formula, space group, case, functional, remark, result, observed
Pb7Sn2, "P-31m, #162", -, PET-MAD-S 1.6 (machine-learned potential), -, E_f 0.1 eV per atom, -
Ba5Bi2P, "P-1, #2", "neutral Bi vacancy defect, 32-atom cell, μ_i = μ_i(pure element)", HSE06, doubtful: it includes the strain energy of another functional's geometry, ΔE_f 3.3 eV, -
As6Ga4In3P, "P1, #1", "neutral antisite Ga on the In sublattice (next to 3 As and 1 P), supercell of 28 atoms", r2SCAN+rVV10, -, calculated widest DOS gap near the Fermi level E_F 0.583 eV; calculated occupied-unoccupied gap 0.583 eV, -
Fe2Si, "P-3m1, #164", -, HISS, -, DOS near E_F (about ±0.4 eV) 0.304 states/eV per atom; near-E_F spin polarization -31.43 %; highest spin magnetic moment among all atomic sites 3.063 μB, -
Mg3Rh4V, "P4/mmm, #123", -, HISS, -, total magnetic moment per atom 0.2 Bohr magnetons per atom, -
BFeIr, "Fdd2, #43", "neutral B vacancy defect, 24-atom cell, μ_i = μ_i(pure element)", MACE-MPA-0 (machine-learned potential), -, ΔE_f 1.6 eV, -
AgIn2SnSr, "I4mm, #107", -, PET-OMat-S (machine-learned potential), -, V/N 28 Å3/atom, -
FeCr2Se4, C2/m, -, mBEEF, -, DOS near E_F (about ±0.2 eV) 0.272 states/eV per atom; near-E_F spin polarization 81.67 %; highest spin magnetic moment among all atomic sites 3.163 μB, "ordered moment 3.4 μB (monoclinic, for Fe, neutron diffraction)"
3C-BaO3Ru, -, -, LDA, -, DOS near E_F (about ±0.4 eV) 0.784 states/eV per atom; near-E_F spin polarization 1.36 %; highest spin magnetic moment among all atomic sites 0.549 μB, -
DyAu2Al2, P4/nmm, -, PBEsol+U, -, total magnetic moment per atom 0.9 Bohr magnetons per atom, -
inverse perovskite AuORb3, -, "Cd-for-Au substitution, site fraction 1/7", PET-OMat-S (machine-learned potential), -, substitutional energy 1.1 eV, -
Mo4Zr, -, "(100)-oriented film, thickness ≈ 7 Å, indexed as {210} in the underlying cubic cell, Nb substituted for the outermost Mo", HSE12s+SOC, -, vacuum work function 4.2 eV, -
MoCu5, R32, -, LDA, -, DOS near E_F (about ±0.4 eV) 0.780 states/eV per atom; near-E_F spin polarization 4.50 %; highest spin magnetic moment among all atomic sites 0.545 μB, -
Ba2MgF6, P-3m1, "(10-10) surface, 9.9 Å film", HSE12+SOC, -, E_vac − E_VBM 7.7 eV, -
chalcopyrite AgGaS2 (110) surface, -, 12.0 Å thick layer, PBEsol, -, surface formation energy 0.4 J/m², -
Cd8SeTe7, "P3m1, #156", "Bi-for-Te substitution (site 1 of 7), site fraction 1/21", HSE06, doubtful, total magnetization of the cell 0.000 μB; highest spin magnetic moment among all atomic sites 0.000 μB, -
SrHf14Si9, C2/m, middle pair, SCAN+rVV10, doubtful: it includes the strain energy of another functional's geometry, energy of the pair relative to the two isolated defects 0.052 eV, -
FeMoTa2 (110) surface, "Fm-3m, #225", 8.8 Å thick layer, LDA, -, calculated band gap 0.0 eV, -
MgRhZn, -, "(001)-oriented film, roughly 14 angstroms thick, using the ordered phase's crystallographic axes, outermost magnesium atoms replaced by silver", r2SCAN, -, DOS near E_F (about ±0.2 eV) 0.353 states/eV per atom, -
Mg3Pt7 (100) surface, "C2/m, #12", 20.8 Å thick layer, r2SCAN, -, vacuum work function 4.1 eV, -
N4YZr3, "Pm-3m, #221", "Sc-for-Zr substitution, site fraction 1/12", r2SCAN, -, a-axis length 4.649 Å; mean dopant–neighbour distance over the 6 closest atoms 2.318 Å; atomic volume change ΔΩ/Ω_0 -0.232 %, -
ZrSn2Se6, R-3, "sheet, 1 layer", r2SCAN+D3(BJ), -, E_vac − E_VBM 6.4 eV, -
SSe3SnZn2, "Cm, #8", -, HSEsol, -, calculated band gap 1.5 eV, -
NaORb (100) surface, "P4/nmm, #129", 10.1 Å thick layer, BLYP+D3(BJ), -, E_vac − E_VBM 1.8 eV, -